Calculated properties

S vacancy near the interface of amorphous Al₂O₃ on monolayer MoS₂, 1.5 Å into the monolayer MoS2 from interface 1, total charge 0, reaction: the S vacancy + H2 → 2 H on its cations; HISS (remark: one path at one site in one model; a lower spin state wasn't relaxed; not checked against measurements); E_a,fwd: 0.39 eV; reverse reaction barrier: 0.91 eV
antiparallel bilayer of SnS2 on H-MoTe2 sliding from AbA BaC to AbA CbA stacking, sites labeled bottom to top, uppercase for anions and lowercase for cations, strained to the same lattice parameter; rev-vdW-DF2 (remark: not checked against measurements; rough, as the gap is nearly or fully closed); change in the electrostatic potential offset (upper vacuum plateau minus lower): -15.9 mV; out-of-plane 2D switchable polarisation (magnitude of ΔP_z/2): 0.070 pC/m
2H-AlN, B diffusing interstitially, path: the lowest for long-range travel within one plane, charge +3; HSE06 (remark: not checked against measurements); barrier height for migration: 1.18 eV; pressure derivative of the migration barrier, dE_m/dP: 1.5 Å3; dE_m/dε for in-plane biaxial strain, (001) plane (ε > 0 in tension): -105 meV/%; minimum strain derivative of the migration barrier over orientations, uniaxial stress along [100] (tensile strain positive): -66 meV/%; max. dE_m/dε over orientations (uniaxial stress ∥ [100], tensile ε > 0): 11 meV/%
InGaZnO₄ (amorphous, low density, 5.24 g/cm³), O atom (bonded to 2 In, 1 Ga and 1 Zn; 3.79 Å from the defect) at interstitial H (charge -1; as a hydroxyl; nearest metals Ga at 2.4 Å, Zn at 2.5 Å, Zn at 2.5 Å, In at 2.6 Å and In at 3.1 Å); HSE06 on r2SCAN geometries (remark: such values missed their lab check; a learned potential made the glass; metals trap two of the electrons, and in HSE06 such forms are almost never as stable as charge +1; includes a lasting rearrangement of the glass); ¹⁷O quadrupolar coupling constant C_Q: 3.16 MHz
amorphous HfO₂ film surface with an areal OH density of 6.7/nm², reaction HfCl4 → HfCl3* + Cl* at a full inhibitor layer of butylamine (bound by BuNH2 + OH* → C4H10N* + H2O; 4.2 per nm²), less one molecule per cell,, lateral cell area 1.19 nm², under 10 Pa of gas; transition-state theory on ωB97M-V//r2SCAN+rVV10 (remark: not checked against measurements; an unconfirmed saddle; one patch of a glass that a learned potential made; with estimated vibrations); decadic logarithm of the rate coefficient in s⁻¹ for reaction out of the adsorbed state at 250 °C: 8.7
SiH₂(OH)–SiH₂PH₂ in aqueous solution, prior to attack on the bond marked by the dash; ωB97M-V/SMD//B3LYP-D4; Wiberg index of the scissile Si–Si bond to the leaving group: 0.95; net atomic charge of the silicon centre from intrinsic atomic orbitals: 0.87 e; charge of the departing Si atom in the intrinsic atomic orbital basis: 0.33 e; highest occupied orbital eigenvalue ε_H: -9.027 eV; E_LUMO (possibly a diffuse state): 0.792 eV
gas-phase dissociative electron attachment e⁻ + GaF3(SMe2) → GaF3⁻ + Me2S; PBE0-D3(BJ)//ωB97X-D3(BJ) (remark: not checked against measurements); minimum energy thermochemically required for the reaction at 0 K: -0.51 eV
bond scission of adsorbed SiFN(CH₃)₂ that gives N(CH₃)₂* and SiF* on Si-terminated C54-type TiSi₂(111); optB88-vdW//rev-vdW-DF2 (remark: not checked against measurements); reaction energy relative to isolated adsorbed species, without coadsorbate interactions: 0.25 eV
reaction H2* → 2 H* on Ir(111) precovered with 2.5 (MeCp) per nm², slab cell with a surface area of 1.61 nm²; harmonic transition-state theory on r2SCAN+rVV10//rev-vdW-DF2 (remark: the same calculation in rev-vdW-DF2 missed its lab check on clean surfaces' barriers; the saddle is mainly another motion than the bond's breaking); log10(k_f/s⁻¹) at 200 °C: 8.1; log10(k_f/s⁻¹) at 300 °C: 8.5; log10(k_f/s⁻¹) at 400 °C: 8.8; log10 k_b (s⁻¹ per site, unit coverages) at 300 °C: 2.2; log10(s_r) at 300 °C, with s_r the reactive sticking coefficient without blocking by the layer: -3.3
BuSH adsorbed on bare Si(100), with buckled dimers (p(2×2)), coverage 0.85 per nm², intact; r2SCAN+rVV10; sum of the net atomic Bader charges over the adsorbate: -0.02 e; shift in the local vacuum level above the surface upon adsorption: -0.85 eV
layered hexagonal (held flat) Al0.67Sc0.33N with In on 2.08% of the cation sites, stress-free, one quasi-random Al31Sc16InN48 cell; r2SCAN (remark: the same calculation in HSE06 missed its lab check); computed band gap E_g (counting any defect levels): 1.99 eV
gas-phase ion-pair formation e⁻ + SiH(OEt)3 → Si(OEt)3⁺ + H⁻ + e⁻; r2SCAN-D4//ωB97X-D3(BJ) (remark: not checked against measurements); minimum energy thermochemically required for the reaction at 0 K: 9.13 eV